CuPt₂B [#160] by DFT (r2SCAN) => volume 12.7 Å3/atom
tetragonal Ba-In-Pb compound BaIn<sub>2</sub>Pb<sub>2</sub> [I4/mmm] by DFT (r2SCAN) => total magnetic moment per atom 0.00 μB per atom
hexagonal sodium monosulfide [P-62m], temperature: 300 by Boltzmann equation in PET-MAD (on a structure that the potential relaxed and DFT didn't) => directionally averaged lattice contribution to the thermal conductivity at 300 K (MLFF + BTE) 1.50 W/mK, lattice thermal conductivity along the most conductive direction at 300 K from the Boltzmann transport equation with a machine-learned potential 1.70 W/mK, lattice thermal conductivity along the least conductive direction at 300 K (BTE, machine-learned potential) 1.30 W/mK, max-to-min anisotropy ratio of the phonon thermal conductivity at 300 K from BTE calculations with a machine-learned force field 1.29, isotropic average of κ<sub>l</sub> at 300 K in the absence of isotopic disorder (MLFF-based Boltzmann transport calculation) 1.50 W/mK, MLIP-BTE average phonon linewidth normalized by frequency at 300 K 5.5 %
CsPd2P2 [I4/mmm], wavelength: 633, thickness: 10 by PBEsol, for the best-conducting or the mean polarisation => lowest plasmon energy (best-conducting or mean polarization) 1.76 eV